First-principles data

BiLi3O4 in No. 121 by PBEsol → heat of formation -1.57 eV per atom
ZrW3SSe7 in Cm by MACE-MPA-0 (machine-learned potential) (remark: doubtful: it includes the strain energy of another functional's geometry) → heat of formation -0.64 eV per atom
MnO6SSr in No. 149 by PBEsol → maximum atom-resolved spin moment 2.642 Bohr magnetons, magnetocrystalline anisotropy energy (MAE, easy axis positive) 0.014 meV/atom, K_MCA (> 0 for an easy axis) 0.194 MJ/m³, local orbital moment on the most magnetic species -0.019 Bohr magnetons
CFe2NiZn in No. 123 by PBEsol → net magnetic moment μ 0.54 μB/atom